Simulation summary

We ran transition-state theory on rev-vdW-DF2//r²SCAN+rVV10 on the etch step (*NH)SiF3 + H2O(g) → *NH2 + SiF3(OH)(g) (H2O breaking the last Si-N back bond) on α-cristobalite SiO2(101) slab terminated by 4.9 single Si–OH groups per nm² of surface (lateral cell size: 1.63 nm²) (remark: r2SCAN+rVV10 missed its lab check on barriers; the reference surface relaxed to a lower form) and found that its log10 of the reaction rate per free site in s⁻¹ from the gas phase at 1 Torr and 25 °C is -9.2, its log10 of the reaction rate per free site in s⁻¹ from the gas phase at 1 Torr and 250 °C is -4.6 and its log10 of the reaction rate per free site in s⁻¹ from the gas phase at 1 Torr and 600 °C is -2.0.

When Lu on Hf's site next to interstitial Li in monoclinic HfO2 in P21/c (charge +1, spin 1/2, about C1 symmetry, nucleus: O with 3 Hf at 2.04 to 2.17 Å, 2.72 Å from the atom with the most spin) is calculated with HSE06, the smallest-magnitude principal value of the ¹⁷O hyperfine tensor is 0.17 MHz, the intermediate-magnitude principal value of the ¹⁷O hyperfine tensor is 0.58 MHz, the ¹⁷O A-tensor eigenvalue of largest magnitude is -35.4 MHz and the core spin-polarisation contribution to A_iso(¹⁷O) is 10.1 MHz.